First-principles data

Q: What does DFT (r2SCAN) give for a (100) slab of tetragonal strontium ruthenium silver phosphide SrRuAgP (P4/nmm, #129) (t_film = 6.0 Å)?
A: The N(E) within ~0.2 eV of EF is 0.543 states/eV per atom.

Task: estimate the r2SCAN+D3(BJ) result for a (010) slab of monoclinic barium silver fluoride BaAgF6 (C2/m, #12) (t_film = 3.8 Å).
Answer: N(E) within ~0.2 eV of EF 0.397 states/eV per atom

Task: estimate the r2SCAN+D3(BJ) result for a (110) slab of tetragonal Ru-Ir-Cu-Al compound RuIrCuAl (P4mm, #99) (t_film = 10.1 Å).
Answer: N(E) within ~0.2 eV of EF 0.744 states/eV per atom

Task: estimate the hybrid DFT (HSE06) result for a (101) slab of tetragonal Ca-Pd-Ag compound Ca5PdAg4 (P4/mmm, #123) (t_film = 7.1 Å).
Answer: N(E) within ~0.2 eV of EF 0.367 states/eV per atom

Q: What does hybrid DFT (HSE06) give for L21 YAg2In?
A: The N(E) within ~0.2 eV of EF is 0.280 states/eV per atom and the average vF is 8.443 10⁵ m/s.

Task: estimate the r2SCAN+rVV10 result for the (100) surface of CrCu8 (I4/mmm) (7.6 Å film) (remark: doubtful).
Answer: N(E) within ~0.2 eV of EF 0.419 states/eV per atom and spin polarisation near the Fermi level 0.76 %

Q: What does r2SCAN+SOC give for a (10-10) slab of hexagonal La-Pd-Ga compound LaPd2Ga (P63/mmc, #194) (t_film = 11.4 Å)?
A: The N(E) within ~0.2 eV of EF is 0.551 states/eV per atom.

Q: What does HISS give for a (11-20) slab of rhombohedral hafnium tantalum niobium carbide HfTa2NbC4 (R3m, #160) (t_film = 6.3 Å)?
A: The N(E) within ~0.2 eV of EF is 0.295 states/eV per atom.

Q: What does DFT (PBEsol) give for a (10-10) slab of trigonal niobium carbide Nb2C (P-3m1, #164) (t_film = 8.1 Å)?
A: The N(E) within ~0.2 eV of EF is 0.882 states/eV per atom.

Q: What does MS1 give for a (010) slab of monoclinic yttrium sulfide Y5S6 (C2/m, #12) (t_film = 17.3 Å)?
A: The N(E) within ~0.2 eV of EF is 0.381 states/eV per atom.

Q: What does r2SCAN+D3(BJ) give for a two-dimensional crystal of tetragonal niobium fluoride NbF4 (I4/mmm, #139) (1L)?
A: The N(E) within ~0.2 eV of EF is 0.320 states/eV per atom.

Task: estimate the DFT (LDA) result for a (100) slab of tetragonal Ba-Cu-Sn compound BaCuSn (P4/nmm, #129) (t_film = 4.7 Å) (remark: doubtful).
Answer: N(E) within ~0.2 eV of EF 0.620 states/eV per atom

Q: What does DFT (LDA) give for tetragonal Ag-In compound AgIn4 (I4/m, #87)?
A: The N(E) within ~0.2 eV of EF is 0.456 states/eV per atom.

Q: What does DFT (r2SCAN) give for a (10-10) slab of C14 Laves phase TiCr2 (t_film = 12.5 Å)?
A: The N(E) within ~0.2 eV of EF is 0.950 states/eV per atom.

Task: estimate the SCAN+rVV10 result for a thin film exposing the (100) face of strontium palladium gold arsenide SrPdAuAs2 (roughly 9 angstroms thick, using the ordered phase's crystallographic axes, outermost gold atoms replaced by cadmium).
Answer: N(E) within ~0.2 eV of EF 0.374 states/eV per atom

Q: What does DFT (PBEsol) give for cubic Mg-Ni-Ag compound Mg2NiAg (Fm-3m, #225)?
A: The N(E) within ~0.2 eV of EF is 0.430 states/eV per atom, the average vF is 7.961 10⁵ m/s, the Voigt–Reuss–Hill shear modulus is 31.92 GPa, the Hill Young's modulus EH is 84.97 GPa, the elastic stiffness c11 is 99.60 GPa and the elastic stiffness c12 is 76.03 GPa.